Calculated properties

Si vacancy near the interface of HfO2/SiO2 on Si0.75Ge0.25(001) strained to Si, 3.1 Å into Si₀.₇₅Ge₀.₂₅ from interface 1 (top (001) face of Si₀.₇₅Ge₀.₂₅, in contact with SiO₂); r2SCAN (remark: one site in one model; shallow levels aren't counted; the defect moves or rebonds away from this site); charge state with the lowest formation energy at every Fermi level in the Si₀.₇₅Ge₀.₂₅ gap -4 e